First-principles data

NaLiCdGe [Pnma, orthorhombic]
functional: DFT-r2SCAN
volume per atom: 21 A^3/atom